MgCdZn2O4 (R3m) by r2SCAN meta-GGA (remark: without LO-TO splitting) => ω_max(Γ) 627 cm-1
PbCdSnS3 (P3m1), -1.5% biaxial strain in the (0001) plane by HISS => frequency of the lowest Γ-point optical mode (negative values denote imaginary frequencies) 18.70 cm-1
AgInSn (P6_3mc) by DFT-LDA => formation energy from the elements 0.05 eV/atom
In2Ga2PAs3 (P3m1), uniaxial strain ε = +3.6% along [0001] by PET-OMAD-S (machine-learned potential) => strain energy Es 11.11 meV per atom, tension-positive uniaxial stress 3.916 GPa
HfGa3 (Fmmm) by r2SCAN meta-GGA => lattice parameter a 5.446 Å, b-axis lattice constant 5.464 Å, unit-cell parameter c 9.027 Å, density 9.586 g/cm^3, mean distance to the closest neighbouring atom 2.723 Å, mean Ga–neighbor distance (12 nearest neighbors) 2.888 Å
La2AsBi (R-3m) by DFT (PBEsol) => elastic tensor component C13 47.72 GPa, elastic tensor component C33 90.20 GPa, elastic tensor component C44 51.22 GPa, VRH Poisson's ratio 0.269, polycrystalline longitudinal elastic wave velocity vl 3.790 km/s, transverse sound velocity vt of the polycrystalline aggregate 2.130 km/s
Ti4Fe (I4/m) by PET-OMat-S (machine-learned potential) => average volume per atom 15.5 Å^3/atom
Hf2TiSe3S3 (P1) by r²SCAN+D3(BJ) => computed minimum vertical band gap 1.032 eV